According to r2SCAN on r2SCAN+rVV10 geometries, the reaction Hf-O + H2O → Hf-OH + H-O of one molecule with one Hf-O bond in amorphous HfO2 network (lowest value found among bonds of this type) (remark: the same calculation in r2SCAN+rVV10 missed its lab check on reaction energies; a learned potential made the glass; the search is unsure in glasses with a metal; the attacked bond doesn't fully break) has an energy change on reaction, starting from the free gas and the gas-free glass (negative when favoured) of -1.12 eV.
According to r2SCAN+rVV10, the reaction Mo(CO)6 → Mo(CO)5* + CO* at a full inhibitor layer of butanoic acid (bound by nPrCOOH → C4H7O* + O* + ½ H2; 3.9 per nm²) on Mo(110) (clean surface) (A = 1.54 nm² per cell) (remark: not checked against measurements; the inhibitors move aside, over an unknown barrier) has a final-state energy with products adsorbed, relative to reactants at infinite separation of -0.14 eV.
According to optB88-vdW//r2SCAN+rVV10, the reaction HfCl4 → HfCl3* + Cl* at a full inhibitor layer of hexanethiol (bound by HexSH → C6H13S* + ½ H2; 6.1 per nm²) on bare W(110) (1.48 nm² cell) (remark: not checked against measurements; the inhibitors move aside, over an unknown barrier) has a final-state energy with products adsorbed, relative to reactants at infinite separation of 1.43 eV.
According to r2SCAN+rVV10//rev-vdW-DF2, H loss from Ta(NH2)F2* to give Ta(NH)F2* and H* on the N-terminated (10-11) facet of epsilon-TaN (remark: this method puts whole depositions too far uphill) has a ΔE_rxn (species adsorbed separately) of -1.08 eV.
At the rev-vdW-DF2 level, the reaction of adsorbed ScCp2Cl with adsorbed AlH2 to give adsorbed ScCp2 and adsorbed AlH2Cl on the Al/Sc-terminated (111) surface of Al3Sc (remark: this method puts whole depositions too far uphill) shows a ΔE_rxn (species adsorbed separately) of 0.32 eV.
According to optB88-vdW//rev-vdW-DF2, the reaction CH3CH2OH* → CH3CHOH* + H* on Ir(111) precovered with 11.6 F per nm² (1.03 nm² cell) (remark: not checked against measurements) has a ΔE_rxn (species adsorbed separately) of 0.02 eV.
At the rev-vdW-DF2 level, conversion of surface-bound cyclo[C(C(CH)(CH2))CCHC(CH3)CHCH] to cyclo[C(C(CH)(CH2))CCHC(CH2)CHCH] by O adatoms, with OH* as co-product, on Ru(10-15) (remark: not checked against measurements) shows a ΔE_rxn (species adsorbed separately) of -0.03 eV.
At the r2SCAN+rVV10//rev-vdW-DF2 level, the dissociation of adsorbed SiH2Cl into adsorbed SiHCl and H on Mo/Si-terminated tetragonal MoSi2(110) (remark: not checked against measurements) shows a ΔE_rxn (species adsorbed separately) of -0.18 eV.